At the DD-PBE0 on HSE06 geometries level, the Cu_Ge defect in Ge (at the measured lattice, charge -1, spin 1, about C3v symmetry, nucleus: Ge with 4 Ge at 2.45 to 2.46 Å, 8.0 Å from the atom with the most spin, mean of 6 alike) (remark: the ground state is unsure; probably depends on the cell's size; sensitive to the k-mesh; the isotropic part lacks core polarization) shows an isotropic ⁷³Ge hyperfine constant of -0.49 MHz and a ⁷³Ge anisotropic hf coupling A_aniso (A∥ = A_iso + 2A_aniso) of -0.54 MHz.

At the r2SCAN on HSE06 geometries level, the N_O–Al_Ge pair in argutite (GeO2) (charge +1, spin 1/2, about C1 symmetry, nucleus: Ge with 5 O at 1.84 to 1.92 Å and 1 N at 1.94 Å, 1.94 Å from the atom with the most spin) (remark: this charge is never the stable one; the isotropic part lacks core polarization) shows an isotropic ⁷³Ge hyperfine constant of 14.6 MHz and a ⁷³Ge anisotropic hf coupling A_aniso (A∥ = A_iso + 2A_aniso) of 0.46 MHz.

At the HSE06 level, a substitutional vanadium impurity at the silicon site in zincblende SiGe (an ordered alloy, charge -1, spin 1, about Td symmetry, nucleus: Ge with 4 Si at 2.39 to 2.40 Å, 6.06 Å from the atom with the most spin, mean of 12 alike) (remark: the isotropic part lacks core polarization) shows an isotropic ⁷³Ge hyperfine constant of 1.20 MHz and a ⁷³Ge anisotropic hf coupling A_aniso (A∥ = A_iso + 2A_aniso) of 0.13 MHz.

According to DD-PBE0 on HSE06 geometries, the V_Al–Ge_Al pair in AlN (charge -1, spin 1/2, about Cs symmetry, nucleus: Ge with 4 N at 1.79 to 1.91 Å, part of the defect, 4.9 Å from the atom with the most spin) (remark: the isotropic part lacks core polarization) has an isotropic ⁷³Ge hyperfine constant of -0.04 MHz and a ⁷³Ge anisotropic hf coupling A_aniso (A∥ = A_iso + 2A_aniso) of -0.06 MHz.

According to HSE06, Ge on C's site next to interstitial C in C (Fd-3m) (charge -1, spin 1/2, about Cs symmetry, nucleus: Ge with 5 C at 1.80 to 2.08 Å, part of the defect, 2.43 Å from the atom with the most spin) (remark: the isotropic part lacks core polarization) has an isotropic ⁷³Ge hyperfine constant of -1.23 MHz and a ⁷³Ge anisotropic hf coupling A_aniso (A∥ = A_iso + 2A_aniso) of -0.16 MHz.

At the DD-PBE0 on HSE06 geometries level, the Ge_La defect in A-type La2O3 (charge 0, spin 1/2, about C3v symmetry, nucleus: Ge with 4 O at 1.89 to 1.93 Å, part of the defect and with the most spin) (remark: this charge is never the stable one; the isotropic part lacks core polarization) shows an isotropic ⁷³Ge hyperfine constant of -706 MHz and a ⁷³Ge anisotropic hf coupling A_aniso (A∥ = A_iso + 2A_aniso) of -12.3 MHz.

At the DD-PBE0 on HSE06 geometries level, Ge on Al's site next to La on Al's site in α-Al2O3 (R-3c) (charge 0, spin 1/2, about C1 symmetry, nucleus: Ge with 6 O at 1.94 to 2.15 Å, part of the defect and with the most spin) (remark: this charge is never the stable one; the isotropic part lacks core polarization) shows an isotropic ⁷³Ge hyperfine constant of -1539 MHz and a ⁷³Ge anisotropic hf coupling A_aniso (A∥ = A_iso + 2A_aniso) of -3.60 MHz.